Calculated properties

Calculations on the neutral H interstitial in HfSn4S3Se7 (P3m1) (supercell size: 45 atoms) with r2SCAN+D3(BJ) yield a computed gap between filled and empty levels of 0.000 eV.

Calculations on the RuNiCuAl2(100) surface (I4mm) (5.9 Å thick film) with GGA-PBEsol yield a work function of 4.21 eV.